Task: estimate the ωB97M-V/SMD//B3LYP-D4 with no outer waters result for [FeI₂(H₂O)₄]+ in aqueous media (sextet state, octahedral geometry).
Answer: lowest Wiberg bond order from Fe to I 0.60, highest Wiberg bond order from Fe to I 0.65, lowest Wiberg bond order from Fe to water 0.14 and highest Wiberg bond order from Fe to water 0.21